[HISS] V_SiH_3 complex near the SiO2/Si(001) interface (model 2), z = 2.7 Å into Si, with z = 0 at interface 1 (remark: one site in one model; includes a wider rearrangement of the stack; not checked against measurements): binding energy (positive if bound) relative to 3 free H atoms (charge +1 before and after) = 9.24 eV, binding energy (positive if bound) relative to 3 free H atoms (charge 0 before and after) = 9.21 eV, binding energy (positive if bound) relative to 3 free H atoms (charge -1 before and after) = 8.50 eV, binding energy (positive if bound) relative to 3 free H atoms (Fermi level at the VBM of Si) = 9.24 eV, binding energy (positive if bound) relative to 3 free H atoms (Fermi level at mid-gap of Si) = 9.21 eV, binding energy (positive if bound) relative to 3 free H atoms (Fermi level at the CBM of Si) = 8.60 eV